Computed values

ordered Zr<sub>0.25</sub>Ti<sub>0.75</sub>N (I4/mmm) by r2SCAN+SOC → volume per atom 10.2 Å³/atom
Cd<sub>3</sub>Mg<sub>3</sub>S<sub>5</sub>Te (P3m1) by HSE → volume per atom 25.5 Å³/atom
Hf<sub>2</sub>NbMo<sub>3</sub> (R-3m) by GGA-PBEsol → volume per atom 17.9 Å³/atom
NaLaLi2Cl6 (R3) by rev-vdW-DF2 → volume per atom 23.4 Å³/atom
YSc<sub>2</sub>GaO (P4/mmm) by GGA-PBEsol → volume per atom 17.4 Å³/atom
Li<sub>3</sub>AgAu<sub>2</sub>At<sub>6</sub> (P31m) by HSE → volume per atom 37.1 Å³/atom
CsRbTe2 (Pmc21) by HSE → volume per atom 44.2 Å³/atom
GaAl<sub>2</sub>N<sub>3</sub> (Imm2), +0.75% uniaxial strain along [001] by GGA-PBEsol → volume per atom 10.8 Å³/atom